PBE predicts that In4Ga2As3Sb3 (Cm) has a cell volume per atom of 31 Å^3/atom.